First-principles data

NaAgBiO3 [Pnn2] by r2SCAN => electronic permittivity by r2SCAN 6.35
rhombohedral TlOBr [R-3m] by r2SCAN => electronic permittivity by r2SCAN 6.27
cubic CsScSiO4 [F-43m] by r2SCAN => electronic permittivity by r2SCAN 2.59
cubic CsInF3 [Fm-3m] by r2SCAN => electronic permittivity by r2SCAN 2.77